Computed values

Q: What does one-shot HSE06 on r2SCAN+rVV10 orbitals and geometries give for an unsupported (111) nanosheet comprising 8 cationic layers of m-Hf<sub>0.5</sub>Zr<sub>0.5</sub>O<sub>2</sub> (P21/c) (Hf and Zr on alternating planes, each surface covered with 4 H<sub>2</sub>O per 49 Å² cell) (remark: not checked against measurements; sensitive to the arrangement of H)?
A: The change in ionisation energy from the bare film (from the bulk band edge, mean of both faces) is -0.94 eV.

Task: estimate the one-shot HSE06 on r2SCAN+rVV10 orbitals and geometries result for a free-standing (111) slab of polar orthorhombic (Pca21) HfO<sub>2</sub> with 5 cation layers (polar axis ∥ c, double-sided H<sub>2</sub>O adsorption at 4 per 45 Å² per face) (remark: not checked against measurements; some molecules are loosely bound and turn easily; sensitive to the arrangement of H).
Answer: change in ionisation energy from the bare film (from the bulk band edge, mean of both faces) -1.53 eV